First-principles data

When the initial uptake of bis(ethylcyclopentadienyl)ruthenium after the inhibitor 1,2,4-triazole (100 Pa; a full layer wherever it stays) on bare Ru(0001) versus methylated amorphous SiO2 (a model of SiOCH), with 2.8 Si-CH3 and 1.4 OH per nm² (precursor at 10 Pa) is calculated with transition-state theory on optB88-vdW//r²SCAN+rVV10 (no better than guessing on published processes) (remark: r2SCAN+rVV10 missed its lab check on sticking probabilities; first steps on ideal surfaces, not a film's selectivity; one patch of a glass that a learned potential made; the slab may have a lower form; this approach missed its lab check on selectivity; uptake on Ru(0001) is rough; uptake on SiOCH may be too high), the log10(R_Ru(0001)/R_SiOCH) for uptake at 250 °C is 9.4 and the log10(R_Ru(0001)/R_SiOCH) for uptake at 350 °C is 7.0.